Crystal	System	Method	Remark	Transition-state Mo–Cl distance (reacting atoms) [Å]	Transition-state Cl–Ti distance (reacting atoms) [Å]
clean (100) surface of TiN	reaction MoCl5 → MoCl4* + Cl* at a full inhibitor layer of 1,2-ethanedithiol (bound by ethanedithiol → C2H5S2* + ½ H2; 3.4 per nm²), 1.78 nm² supercell	r2SCAN+rVV10	other bonds change too; the inhibitors move aside, over an unknown barrier; the reference layer relaxed to a lower form	3.56	2.32